Calculations on Ti3MnCo4 (space group No. 229) with PET-OMat-S (machine-learned potential) yield an isotropic shear modulus μ (Hill approximation) of 74.29 GPa, a Young's modulus E in the Hill approximation of 191.4 GPa, a highest Γ-point phonon frequency of the simulation cell of 294.2 1/cm, an excess enthalpy over a mechanical mixture of Pm-3m TiCo and Pm-3m MnCo of -38.49 meV atom⁻¹, a ν_VRH of 0.288 and a speed of sound (longitudinal, polycrystalline) of 5.973 km/s. Calculations on CaZr2TeO8 (space group No. 65) with DFT (PBEsol) yield an isotropic shear modulus μ (Hill approximation) of 81.40 GPa, a Young's modulus E in the Hill approximation of 211.6 GPa and a ν_VRH of 0.300. With MACE-MPA-0 (machine-learned potential), we obtain for CsZnI3 (space group C2/m) an isotropic shear modulus μ (Hill approximation) of 2.02 GPa, a Young's modulus E in the Hill approximation of 5.30 GPa, a ν_VRH of 0.313, a speed of sound (longitudinal, polycrystalline) of 1.376 km/s, a S-wave velocity of the polycrystalline material of 0.718 km/s and a θD^el of 65.31 K. Calculations on SrPb2Te2Se (space group No. 12) with MACE-MPA-0 (machine-learned potential) yield an isotropic shear modulus μ (Hill approximation) of 21.39 GPa, a Young's modulus E in the Hill approximation of 53.99 GPa, a highest Γ-point phonon frequency of the simulation cell of 158.4 1/cm, an excess enthalpy over a mechanical mixture of P-3m1 SrPb2Te3 and P-3m1 SrPb2Se3 of 0.905 meV atom⁻¹, a ν_VRH of 0.262 and a speed of sound (longitudinal, polycrystalline) of 3.144 km/s.